Calculated properties

G0W0@ωB97X-D3(BJ)//ωB97X-D3(BJ) run on gaseous Fe(CO)4(CNMe), name: tetracarbonyl(methyl isocyanide)iron (remark: not checked against measurements) finished: EB of occupied level 1 (numbered from the HOMO, degenerate levels grouped) = 7.5 eV, EB of occupied level 2 (numbered from the HOMO, degenerate levels grouped) = 8.8 eV, EB of occupied level 3 (numbered from the HOMO, degenerate levels grouped) = 13.2 eV, EB of occupied level 4 (numbered from the HOMO, degenerate levels grouped) = 13.6 eV, EB of occupied level 5 (numbered from the HOMO, degenerate levels grouped) = 14.1 eV, EB of occupied level 6 (numbered from the HOMO, degenerate levels grouped) = 14.4 eV
G0W0@ωB97X-D3(BJ)//ωB97X-D3(BJ) run on gaseous CuEt, name: ethylcopper (remark: not checked against measurements) finished: EB of occupied level 1 (numbered from the HOMO, degenerate levels grouped) = 8.2 eV, EB of occupied level 2 (numbered from the HOMO, degenerate levels grouped) = 9.8 eV, EB of occupied level 3 (numbered from the HOMO, degenerate levels grouped) = 10.3 eV, EB of occupied level 4 (numbered from the HOMO, degenerate levels grouped) = 12.1 eV, EB of occupied level 5 (numbered from the HOMO, degenerate levels grouped) = 12.5 eV, EB of occupied level 6 (numbered from the HOMO, degenerate levels grouped) = 14.0 eV
G0W0@ωB97X-D3(BJ)//ωB97X-D3(BJ) run on gaseous AlH(NH2)2, name: diamidohydridoaluminium finished: EB of occupied level 1 (numbered from the HOMO, degenerate levels grouped) = 9.6 eV
G0W0@ωB97X-D3(BJ)//ωB97X-D3(BJ) run on gaseous Ti(OMe)4(SMe2), name: (dimethyl sulfide)tetramethoxotitanium (remark: not checked against measurements) finished: EB of occupied level 1 (numbered from the HOMO, degenerate levels grouped) = 8.9 eV, EB of occupied level 2 (numbered from the HOMO, degenerate levels grouped) = 9.7 eV, EB of occupied level 3 (numbered from the HOMO, degenerate levels grouped) = 10.1 eV, EB of occupied level 4 (numbered from the HOMO, degenerate levels grouped) = 10.4 eV, EB of occupied level 5 (numbered from the HOMO, degenerate levels grouped) = 10.7 eV, EB of occupied level 6 (numbered from the HOMO, degenerate levels grouped) = 10.9 eV
G0W0@ωB97X-D3(BJ)//ωB97X-D3(BJ) run on gaseous Pt(vtms)(CO)2, name: dicarbonyl(vinyltrimethylsilane)platinum (remark: not checked against measurements) finished: EB of occupied level 1 (numbered from the HOMO, degenerate levels grouped) = 8.8 eV, EB of occupied level 2 (numbered from the HOMO, degenerate levels grouped) = 9.2 eV, EB of occupied level 3 (numbered from the HOMO, degenerate levels grouped) = 9.5 eV, EB of occupied level 4 (numbered from the HOMO, degenerate levels grouped) = 9.8 eV, EB of occupied level 5 (numbered from the HOMO, degenerate levels grouped) = 10.1 eV, EB of occupied level 6 (numbered from the HOMO, degenerate levels grouped) = 10.7 eV
G0W0@ωB97X-D3(BJ)//ωB97X-D3(BJ) run on gaseous GaMe(OEt), name: ethoxo(methyl)gallium (remark: not checked against measurements) finished: EB of occupied level 1 (numbered from the HOMO, degenerate levels grouped) = 7.7 eV, EB of occupied level 2 (numbered from the HOMO, degenerate levels grouped) = 10.1 eV, EB of occupied level 3 (numbered from the HOMO, degenerate levels grouped) = 10.7 eV, EB of occupied level 4 (numbered from the HOMO, degenerate levels grouped) = 11.5 eV, EB of occupied level 5 (numbered from the HOMO, degenerate levels grouped) = 12.2 eV, EB of occupied level 6 (numbered from the HOMO, degenerate levels grouped) = 13.1 eV
G0W0@ωB97X-D3(BJ)//ωB97X-D3(BJ) run on gaseous InCl(OH), name: chloro(hydroxo)indium (remark: not checked against measurements) finished: EB of occupied level 1 (numbered from the HOMO, degenerate levels grouped) = 9.0 eV, EB of occupied level 2 (numbered from the HOMO, degenerate levels grouped) = 11.3 eV, EB of occupied level 3 (numbered from the HOMO, degenerate levels grouped) = 11.5 eV, EB of occupied level 4 (numbered from the HOMO, degenerate levels grouped) = 11.7 eV, EB of occupied level 5 (numbered from the HOMO, degenerate levels grouped) = 12.5 eV, EB of occupied level 6 (numbered from the HOMO, degenerate levels grouped) = 13.1 eV
G0W0@ωB97X-D3(BJ)//ωB97X-D3(BJ) run on gaseous Ni(iPr-amd), name: (N,N'-diisopropylacetamidinato)nickel (remark: not checked against measurements) finished: EB of occupied level 1 (numbered from the HOMO, degenerate levels grouped) = 6.5 eV, EB of occupied level 2 (numbered from the HOMO, degenerate levels grouped) = 6.6 eV, EB of occupied level 3 (numbered from the HOMO, degenerate levels grouped) = 6.9 eV, EB of occupied level 4 (numbered from the HOMO, degenerate levels grouped) = 7.2 eV, EB of occupied level 5 (numbered from the HOMO, degenerate levels grouped) = 7.7 eV, EB of occupied level 6 (numbered from the HOMO, degenerate levels grouped) = 7.7 eV
G0W0@ωB97X-D3(BJ)//ωB97X-D3(BJ) run on gaseous TiCl(OMe)2, name: chlorodimethoxotitanium (remark: not checked against measurements) finished: EB of occupied level 1 (numbered from the HOMO, degenerate levels grouped) = 7.9 eV, EB of occupied level 2 (numbered from the HOMO, degenerate levels grouped) = 10.7 eV, EB of occupied level 3 (numbered from the HOMO, degenerate levels grouped) = 11.1 eV, EB of occupied level 4 (numbered from the HOMO, degenerate levels grouped) = 11.4 eV, EB of occupied level 5 (numbered from the HOMO, degenerate levels grouped) = 11.4 eV, EB of occupied level 6 (numbered from the HOMO, degenerate levels grouped) = 11.4 eV
G0W0@ωB97X-D3(BJ)//ωB97X-D3(BJ) run on gaseous tBu, name: tert-butyl radical (remark: not checked against measurements) finished: EB of occupied level 1 (numbered from the HOMO, degenerate levels grouped) = 7.4 eV, EB of occupied level 2 (numbered from the HOMO, degenerate levels grouped) = 12.3 eV, EB of occupied level 3 (numbered from the HOMO, degenerate levels grouped) = 13.3 eV, EB of occupied level 4 (numbered from the HOMO, degenerate levels grouped) = 13.6 eV, EB of occupied level 5 (numbered from the HOMO, degenerate levels grouped) = 13.8 eV, EB of occupied level 6 (numbered from the HOMO, degenerate levels grouped) = 14.8 eV
G0W0@ωB97X-D3(BJ)//ωB97X-D3(BJ) run on gaseous NbCl2, name: niobium dichloride (remark: not checked against measurements) finished: EB of occupied level 1 (numbered from the HOMO, degenerate levels grouped) = 8.5 eV, EB of occupied level 2 (numbered from the HOMO, degenerate levels grouped) = 8.8 eV, EB of occupied level 3 (numbered from the HOMO, degenerate levels grouped) = 12.0 eV, EB of occupied level 4 (numbered from the HOMO, degenerate levels grouped) = 12.2 eV, EB of occupied level 5 (numbered from the HOMO, degenerate levels grouped) = 12.5 eV, EB of occupied level 6 (numbered from the HOMO, degenerate levels grouped) = 13.9 eV
G0W0@ωB97X-D3(BJ)//ωB97X-D3(BJ) run on gaseous Ru(allyl)Br(CO)3, name: (allyl)bromotricarbonylruthenium (remark: not checked against measurements) finished: EB of occupied level 1 (numbered from the HOMO, degenerate levels grouped) = 9.0 eV, EB of occupied level 2 (numbered from the HOMO, degenerate levels grouped) = 9.8 eV, EB of occupied level 3 (numbered from the HOMO, degenerate levels grouped) = 9.9 eV, EB of occupied level 4 (numbered from the HOMO, degenerate levels grouped) = 10.0 eV, EB of occupied level 5 (numbered from the HOMO, degenerate levels grouped) = 10.7 eV, EB of occupied level 6 (numbered from the HOMO, degenerate levels grouped) = 12.0 eV
G0W0@ωB97X-D3(BJ)//ωB97X-D3(BJ) run on gaseous POI, name: iodooxophosphorus finished: EB of occupied level 1 (numbered from the HOMO, degenerate levels grouped) = 10.2 eV, EB of occupied level 2 (numbered from the HOMO, degenerate levels grouped) = 10.3 eV, EB of occupied level 3 (numbered from the HOMO, degenerate levels grouped) = 10.5 eV, EB of occupied level 4 (numbered from the HOMO, degenerate levels grouped) = 14.0 eV, EB of occupied level 5 (numbered from the HOMO, degenerate levels grouped) = 14.5 eV, EB of occupied level 6 (numbered from the HOMO, degenerate levels grouped) = 18.1 eV
G0W0@ωB97X-D3(BJ)//ωB97X-D3(BJ) run on gaseous SeHCl, name: chlorohydridoselenium finished: EB of occupied level 1 (numbered from the HOMO, degenerate levels grouped) = 9.5 eV, EB of occupied level 2 (numbered from the HOMO, degenerate levels grouped) = 11.8 eV, EB of occupied level 3 (numbered from the HOMO, degenerate levels grouped) = 12.8 eV, EB of occupied level 4 (numbered from the HOMO, degenerate levels grouped) = 13.6 eV, EB of occupied level 5 (numbered from the HOMO, degenerate levels grouped) = 15.0 eV
G0W0@ωB97X-D3(BJ)//ωB97X-D3(BJ) run on gaseous NbF5(CO), name: carbonylpentafluoroniobium (remark: not checked against measurements) finished: EB of occupied level 1 (numbered from the HOMO, degenerate levels grouped) = 14.5 eV, EB of occupied level 2 (numbered from the HOMO, degenerate levels grouped) = 14.9 eV, EB of occupied level 3 (numbered from the HOMO, degenerate levels grouped) = 15.2 eV, EB of occupied level 4 (numbered from the HOMO, degenerate levels grouped) = 15.8 eV, EB of occupied level 5 (numbered from the HOMO, degenerate levels grouped) = 16.5 eV, EB of occupied level 6 (numbered from the HOMO, degenerate levels grouped) = 17.2 eV
G0W0@ωB97X-D3(BJ)//ωB97X-D3(BJ) run on gaseous MgH(NHMe), name: hydrido(methylamido)magnesium finished: EB of occupied level 1 (numbered from the HOMO, degenerate levels grouped) = 8.2 eV
G0W0@ωB97X-D3(BJ)//ωB97X-D3(BJ) run on gaseous GeOBr, name: bromooxogermanium (remark: not checked against measurements) finished: EB of occupied level 1 (numbered from the HOMO, degenerate levels grouped) = 10.3 eV, EB of occupied level 2 (numbered from the HOMO, degenerate levels grouped) = 10.9 eV, EB of occupied level 3 (numbered from the HOMO, degenerate levels grouped) = 11.3 eV, EB of occupied level 4 (numbered from the HOMO, degenerate levels grouped) = 11.5 eV, EB of occupied level 5 (numbered from the HOMO, degenerate levels grouped) = 12.0 eV, EB of occupied level 6 (numbered from the HOMO, degenerate levels grouped) = 12.1 eV
G0W0@ωB97X-D3(BJ)//ωB97X-D3(BJ) run on gaseous TeF4, name: tellurium tetrafluoride finished: EB of occupied level 1 (numbered from the HOMO, degenerate levels grouped) = 12.9 eV
G0W0@ωB97X-D3(BJ)//ωB97X-D3(BJ) run on gaseous [NbF5]2, name: niobium pentafluoride dimer (remark: not checked against measurements) finished: EB of occupied level 1 (numbered from the HOMO, degenerate levels grouped) = 15.4 eV, EB of occupied level 2 (numbered from the HOMO, degenerate levels grouped) = 15.7 eV, EB of occupied level 3 (numbered from the HOMO, degenerate levels grouped) = 16.0 eV, EB of occupied level 4 (numbered from the HOMO, degenerate levels grouped) = 16.5 eV, EB of occupied level 5 (numbered from the HOMO, degenerate levels grouped) = 16.8 eV, EB of occupied level 6 (numbered from the HOMO, degenerate levels grouped) = 17.4 eV
G0W0@ωB97X-D3(BJ)//ωB97X-D3(BJ) run on gaseous Ta(NEt)Cl3, name: trichloro(ethylimido)tantalum (remark: not checked against measurements) finished: EB of occupied level 1 (numbered from the HOMO, degenerate levels grouped) = 10.1 eV, EB of occupied level 2 (numbered from the HOMO, degenerate levels grouped) = 11.8 eV, EB of occupied level 3 (numbered from the HOMO, degenerate levels grouped) = 12.3 eV, EB of occupied level 4 (numbered from the HOMO, degenerate levels grouped) = 12.9 eV, EB of occupied level 5 (numbered from the HOMO, degenerate levels grouped) = 13.5 eV, EB of occupied level 6 (numbered from the HOMO, degenerate levels grouped) = 13.6 eV
G0W0@ωB97X-D3(BJ)//ωB97X-D3(BJ) run on gaseous dmae, name: 2-dimethylaminoethoxyl radical (remark: not checked against measurements) finished: EB of occupied level 1 (numbered from the HOMO, degenerate levels grouped) = 8.6 eV, EB of occupied level 2 (numbered from the HOMO, degenerate levels grouped) = 8.8 eV, EB of occupied level 3 (numbered from the HOMO, degenerate levels grouped) = 9.8 eV, EB of occupied level 4 (numbered from the HOMO, degenerate levels grouped) = 10.4 eV, EB of occupied level 5 (numbered from the HOMO, degenerate levels grouped) = 11.5 eV, EB of occupied level 6 (numbered from the HOMO, degenerate levels grouped) = 13.2 eV
G0W0@ωB97X-D3(BJ)//ωB97X-D3(BJ) run on gaseous MoCp2H, name: bis(cyclopentadienyl)hydridomolybdenum (remark: not checked against measurements) finished: EB of occupied level 1 (numbered from the HOMO, degenerate levels grouped) = 6.0 eV, EB of occupied level 2 (numbered from the HOMO, degenerate levels grouped) = 6.4 eV, EB of occupied level 3 (numbered from the HOMO, degenerate levels grouped) = 6.8 eV, EB of occupied level 4 (numbered from the HOMO, degenerate levels grouped) = 8.8 eV, EB of occupied level 5 (numbered from the HOMO, degenerate levels grouped) = 8.9 eV, EB of occupied level 6 (numbered from the HOMO, degenerate levels grouped) = 9.6 eV
G0W0@ωB97X-D3(BJ)//ωB97X-D3(BJ) run on gaseous Zr(OtBu), name: (tert-butoxo)zirconium (remark: not checked against measurements) finished: EB of occupied level 1 (numbered from the HOMO, degenerate levels grouped) = 5.8 eV, EB of occupied level 2 (numbered from the HOMO, degenerate levels grouped) = 6.3 eV, EB of occupied level 3 (numbered from the HOMO, degenerate levels grouped) = 6.7 eV, EB of occupied level 4 (numbered from the HOMO, degenerate levels grouped) = 11.0 eV, EB of occupied level 5 (numbered from the HOMO, degenerate levels grouped) = 12.9 eV, EB of occupied level 6 (numbered from the HOMO, degenerate levels grouped) = 13.4 eV
G0W0@ωB97X-D3(BJ)//ωB97X-D3(BJ) run on gaseous SiF2(SMe), name: difluoro(methanethiolato)silicon (remark: not checked against measurements) finished: EB of occupied level 1 (numbered from the HOMO, degenerate levels grouped) = 9.1 eV, EB of occupied level 2 (numbered from the HOMO, degenerate levels grouped) = 10.1 eV, EB of occupied level 3 (numbered from the HOMO, degenerate levels grouped) = 10.4 eV, EB of occupied level 4 (numbered from the HOMO, degenerate levels grouped) = 12.1 eV, EB of occupied level 5 (numbered from the HOMO, degenerate levels grouped) = 12.6 eV, EB of occupied level 6 (numbered from the HOMO, degenerate levels grouped) = 13.7 eV
G0W0@ωB97X-D3(BJ)//ωB97X-D3(BJ) run on gaseous TaCl4(OtBu), name: (tert-butoxo)tetrachlorotantalum (remark: not checked against measurements) finished: EB of occupied level 1 (numbered from the HOMO, degenerate levels grouped) = 10.7 eV, EB of occupied level 2 (numbered from the HOMO, degenerate levels grouped) = 11.0 eV, EB of occupied level 3 (numbered from the HOMO, degenerate levels grouped) = 11.3 eV, EB of occupied level 4 (numbered from the HOMO, degenerate levels grouped) = 11.3 eV, EB of occupied level 5 (numbered from the HOMO, degenerate levels grouped) = 11.7 eV, EB of occupied level 6 (numbered from the HOMO, degenerate levels grouped) = 12.5 eV
G0W0@ωB97X-D3(BJ)//ωB97X-D3(BJ) run on gaseous Rh(O)H2, name: dihydridooxorhodium (remark: not checked against measurements) finished: EB of occupied level 1 (numbered from the HOMO, degenerate levels grouped) = 9.2 eV, EB of occupied level 2 (numbered from the HOMO, degenerate levels grouped) = 9.7 eV, EB of occupied level 3 (numbered from the HOMO, degenerate levels grouped) = 9.9 eV, EB of occupied level 4 (numbered from the HOMO, degenerate levels grouped) = 10.8 eV, EB of occupied level 5 (numbered from the HOMO, degenerate levels grouped) = 11.2 eV, EB of occupied level 6 (numbered from the HOMO, degenerate levels grouped) = 12.1 eV
G0W0@ωB97X-D3(BJ)//ωB97X-D3(BJ) run on gaseous NbO(NH2)2, name: diamidooxoniobium (remark: not checked against measurements) finished: EB of occupied level 1 (numbered from the HOMO, degenerate levels grouped) = 7.3 eV, EB of occupied level 2 (numbered from the HOMO, degenerate levels grouped) = 10.0 eV, EB of occupied level 3 (numbered from the HOMO, degenerate levels grouped) = 10.6 eV, EB of occupied level 4 (numbered from the HOMO, degenerate levels grouped) = 11.1 eV, EB of occupied level 5 (numbered from the HOMO, degenerate levels grouped) = 11.8 eV, EB of occupied level 6 (numbered from the HOMO, degenerate levels grouped) = 11.8 eV
G0W0@ωB97X-D3(BJ)//ωB97X-D3(BJ) run on gaseous SnClI3, name: chlorotriiodotin finished: EB of occupied level 1 (numbered from the HOMO, degenerate levels grouped) = 10.2 eV
G0W0@ωB97X-D3(BJ)//ωB97X-D3(BJ) run on gaseous In(Me-amd), name: (N,N'-dimethylacetamidinato)indium finished: EB of occupied level 1 (numbered from the HOMO, degenerate levels grouped) = 7.6 eV
G0W0@ωB97X-D3(BJ)//ωB97X-D3(BJ) run on gaseous IrBr2, name: iridium dibromide (remark: not checked against measurements) finished: EB of occupied level 1 (numbered from the HOMO, degenerate levels grouped) = 9.6 eV, EB of occupied level 2 (numbered from the HOMO, degenerate levels grouped) = 10.0 eV, EB of occupied level 3 (numbered from the HOMO, degenerate levels grouped) = 10.4 eV, EB of occupied level 4 (numbered from the HOMO, degenerate levels grouped) = 10.8 eV, EB of occupied level 5 (numbered from the HOMO, degenerate levels grouped) = 11.0 eV, EB of occupied level 6 (numbered from the HOMO, degenerate levels grouped) = 11.7 eV
G0W0@ωB97X-D3(BJ)//ωB97X-D3(BJ) run on gaseous SiHF2, name: difluorosilyl radical (remark: not checked against measurements) finished: EB of occupied level 1 (numbered from the HOMO, degenerate levels grouped) = 9.9 eV, EB of occupied level 2 (numbered from the HOMO, degenerate levels grouped) = 14.3 eV, EB of occupied level 3 (numbered from the HOMO, degenerate levels grouped) = 14.9 eV, EB of occupied level 4 (numbered from the HOMO, degenerate levels grouped) = 15.9 eV, EB of occupied level 5 (numbered from the HOMO, degenerate levels grouped) = 16.3 eV, EB of occupied level 6 (numbered from the HOMO, degenerate levels grouped) = 16.7 eV
G0W0@ωB97X-D3(BJ)//ωB97X-D3(BJ) run on gaseous Co(PF3)3, name: tris(trifluorophosphine)cobalt (remark: not checked against measurements) finished: EB of occupied level 1 (numbered from the HOMO, degenerate levels grouped) = 8.1 eV, EB of occupied level 2 (numbered from the HOMO, degenerate levels grouped) = 8.3 eV, EB of occupied level 3 (numbered from the HOMO, degenerate levels grouped) = 8.8 eV, EB of occupied level 4 (numbered from the HOMO, degenerate levels grouped) = 8.9 eV, EB of occupied level 5 (numbered from the HOMO, degenerate levels grouped) = 9.0 eV, EB of occupied level 6 (numbered from the HOMO, degenerate levels grouped) = 9.7 eV